DFT results

## BaPbSn2O6 (Amm2)
MACE-MPA-0 (machine-learned potential) results
remark: without LO-TO splitting
highest Γ-point phonon frequency: 676 cm-1